At the r²SCAN level, orthorhombic KSO₃Cl (space group Pnma) shows a me* (DOS) of 1.7 m_e, a conduction-band effective DOS at 300 K of 5.8e+19 per cm³, a gap to the next-higher conduction band of 0.11 eV, a valence-band hole effective mass of 11 m_e, a valence-band density-of-states effective mass of 15 m_e and an effective density of states in the valence band at 300 K of 1.4e+21 per cm³. At the r²SCAN level, RbNa2PuF6 (space group R3) shows an E above hull of 67 meV atom⁻¹, an E_coh of 4.52 eV per atom, a crystal density of 4.89 g cm⁻³ and a spin-orbit-corrected formation energy per atom of -3.372 eV per atom. According to r²SCAN with spin–orbit coupling, monoclinic As₂Te₂O₉ (space group Cc) has a SOC-induced valence-band spin splitting of 0.00 meV, a conduction-electron spin splitting of 19 meV and a spin-splitting parameter α of the conduction band of 0.33 eV Å. According to r²SCAN+U, RbCrSnO4 (space group Pm) has a hole eff. mass (b direction) of 2.4 m_e.